Formula; Space group; Theory; Remark; Enthalpy of formation [eV per atom]; measured
MgCd3Se2Te2; Cm; r²SCAN; -; -0.81; -
beta-lead(II) oxide; -; rSCAN; doubtful: it includes the strain energy of another functional's geometry; -1.25; formation enthalpy -215 kJ/mol (yellow, 298.15 K)
monoclinic Al10AsP7Sb2; Pm, No. 6; r²SCAN; doubtful: it includes the strain energy of another functional's geometry; -0.29; -
Ti5ZnSb2; I4/mcm; HSE06; doubtful: it includes the strain energy of another functional's geometry; -0.50; -